Simulation summary

Compound, Space group, Case, Functional, Remark, Result
Al5Rh2Ru3, "P4/mmm, #123", "(100) in-plane biaxial strain of +2%, no out-of-plane cell relaxation", PBEsol, -, strain energy Es 15.65 meV per atom; average in-plane stress (σxx + σyy)/2 (tensile > 0) 9.070 GPa
antifluorite lithium sulfide, -, (110) in-plane biaxial strain of +2.4%, PBE, -, strain energy Es 4.625 meV per atom; average in-plane stress (σxx + σyy)/2 (tensile > 0) 2.092 GPa
α-cesium fluorosulfite, -, (001) in-plane biaxial strain of -2%, PET-OMat-S (machine-learned potential), -, strain energy Es 1.518 meV per atom; average in-plane stress (σxx + σyy)/2 (tensile > 0) -0.484 GPa
Al4PAs3, "Pmm2, #25", (001) in-plane biaxial strain of +2.25%, GFN1-xTB (tight binding), -, strain energy Es 5.324 meV per atom; average in-plane stress (σxx + σyy)/2 (tensile > 0) 1.697 GPa
chromium vanadate, "P-421m, #113", (100) in-plane biaxial strain of -1.2%, PET-OMat-S (machine-learned potential), -, strain energy Es 2.390 meV per atom; average in-plane stress (σxx + σyy)/2 (tensile > 0) -3.181 GPa
w-boron nitride, -, (10-10) in-plane biaxial strain of -0.8%, PET-OMat-S (machine-learned potential), -, strain energy Es 2.388 meV per atom; average in-plane stress (σxx + σyy)/2 (tensile > 0) -8.183 GPa
As4S4TeSe, "Imm2, #44", uniaxially strained by +1.5% along [100], rev-vdW-DF2, -, strain energy Es 1.236 meV per atom; σ_uniaxial (tensile > 0) 1.010 GPa
TaNbO5, P21/m, -3.6% uniaxial strain along [010], PET-OMat-S (machine-learned potential), -, strain energy Es 13.20 meV per atom; σ_uniaxial (tensile > 0) -8.115 GPa
SiC7, P-43m, "+2.4% biaxial strain in the (001) plane, other dimensions held", GFN1-xTB (tight binding), -, strain energy Es 22.16 meV per atom; average in-plane stress (σxx + σyy)/2 (tensile > 0) 20.26 GPa
glaserite-type NaK3Se2O8, -, uniaxially strained by -1.5% along [1-100], r2SCAN, -, strain energy Es 0.633 meV per atom; σ_uniaxial (tensile > 0) -0.866 GPa
GeSi2N4, "Pm, #6", shear strain of +2.25% between the [001] and [010] directions, GFN1-xTB (tight binding), -, strain energy Es 1.170 meV per atom; shearing stress (τ) 1.411 GPa
Ba4Zr3SnO12, P4/mmm, +2% biaxial strain in the (001) plane, rigid-ion Morse (force field), -, strain energy Es 13.21 meV per atom; average in-plane stress (σxx + σyy)/2 (tensile > 0) 6.894 GPa
ZnMg2O3, "C2/m, #12", (001) in-plane biaxial strain of -3%, rigid-ion Morse (force field), -, strain energy Es 20.05 meV per atom; average in-plane stress (σxx + σyy)/2 (tensile > 0) -12.09 GPa
Al2YLaO6, "I-42m, #121", "(001) in-plane biaxial strain of -3.6%, no out-of-plane cell relaxation", PBEsol, -, strain energy Es 43.83 meV per atom; average in-plane stress (σxx + σyy)/2 (tensile > 0) -20.33 GPa
Sn3Si7, "R3m, #160", "(0001) in-plane biaxial strain of -2.4%, no out-of-plane cell relaxation", r²SCAN+rVV10, -, strain energy Es 17.18 meV per atom; average in-plane stress (σxx + σyy)/2 (tensile > 0) -4.996 GPa
CuCo2InO4, C2/m, "+2% biaxial strain in the (001) plane, other dimensions held", PBEsol, doubtful, strain energy Es 9.294 meV per atom
rhodium silicide, "P21/c, #14", (100) in-plane biaxial strain of -1.5%, PET-OMAD-S (machine-learned potential), -, strain energy Es 7.298 meV per atom; average in-plane stress (σxx + σyy)/2 (tensile > 0) -6.076 GPa
CLLC, "P4/mmm, #123", "(001) in-plane biaxial strain of -3%, no out-of-plane cell relaxation", PBE, -, strain energy Es 10.94 meV per atom; average in-plane stress (σxx + σyy)/2 (tensile > 0) -1.572 GPa
Nb2VTaO10, "P1, #1", (010) in-plane biaxial strain of -3%, MACE-MPA-0 (machine-learned potential), -, strain energy Es 16.35 meV per atom; average in-plane stress (σxx + σyy)/2 (tensile > 0) -6.296 GPa
PdPtGeSi, "Pmn21, #31", uniaxially strained by -1% along [001], SevenNet-0 (machine-learned potential), -, strain energy Es 0.284 meV per atom; σ_uniaxial (tensile > 0) -0.542 GPa
Zn2MgO3, "Cmc21, #36", "uniaxial ε_[010] = -3%, ε⊥ = 0", rigid-ion Morse (force field), -, strain energy Es 6.719 meV per atom; σ_uniaxial (tensile > 0) -6.146 GPa
titanium dioxide, "Fd-3m, #227", "(110) in-plane biaxial strain of -2.25%, no out-of-plane cell relaxation", GFN1-xTB (tight binding), -, strain energy Es 10.53 meV per atom; average in-plane stress (σxx + σyy)/2 (tensile > 0) -3.712 GPa
hcp cobalt, "P63/mmc, #194", uniaxially strained by +2% along [0001], MACE-MPA-0 (machine-learned potential), -, strain energy Es 4.537 meV per atom; σ_uniaxial (tensile > 0) 6.604 GPa
Ga4SeS3, -, "sheet, +1.6% uniaxial strain in its plane, at right angles to a shortest lattice vector", r²SCAN+D3(BJ), -, strain energy Es 1.616 meV per atom; uniaxial stress (tension positive) 1.284 N/m
Si7C3, "R3m, #160", (0001) in-plane biaxial strain of +0.75%, PET-OMAD-S (machine-learned potential), -, strain energy Es 0.677 meV per atom; average in-plane stress (σxx + σyy)/2 (tensile > 0) 1.076 GPa
sinoite (disilicon dinitride oxide), -, (100) in-plane biaxial strain of -1%, PBE+D3(BJ), -, strain energy Es 1.924 meV per atom; average in-plane stress (σxx + σyy)/2 (tensile > 0) -2.569 GPa
GeSi7, "P-43m, #215", (001) in-plane biaxial strain of -1.2%, PBE, -, strain energy Es 3.116 meV per atom; average in-plane stress (σxx + σyy)/2 (tensile > 0) -2.011 GPa
SnTiBa2O6, "P4/mmm, #123", "(001) in-plane biaxial strain of +3%, no out-of-plane cell relaxation", r2SCAN, -, strain energy Es 26.13 meV per atom; average in-plane stress (σxx + σyy)/2 (tensile > 0) 10.03 GPa
Zn3Cd3C2Te2, "Cmm2, #35", (001) in-plane biaxial strain of +1.2%, PBE, -, strain energy Es 2.028 meV per atom; average in-plane stress (σxx + σyy)/2 (tensile > 0) 1.264 GPa
NiCrAs, "P-62m, #189", "(0001) in-plane biaxial strain of -3.6%, no out-of-plane cell relaxation", MACE-MPA-0 (machine-learned potential), -, strain energy Es 34.27 meV per atom; average in-plane stress (σxx + σyy)/2 (tensile > 0) -12.25 GPa
Sn3Si5, "Cmm2, #35", uniaxially strained by +1% along [100], PBEsol, -, strain energy Es 0.721 meV per atom; σ_uniaxial (tensile > 0) 1.009 GPa
RbOH, Cmcm, +4.5% shear strain between [010] and [001], PBE, -, strain energy Es 0.205 meV per atom; shearing stress (τ) 0.091 GPa